## wurtzite AlN with 16.7% Mg and 16.7% Si on the cation sublattice, (0001) layer biaxially strained by -2%, one Al32Mg8Si8N48 quasirandom cell, no configurational averaging
GGA-PBEsol results
remark: the same calculation in r2SCAN+rVV10 missed its lab check
high-frequency relative permittivity ε∞ perpendicular to c: 4.55
electronic dielectric constant along [0001]: 4.83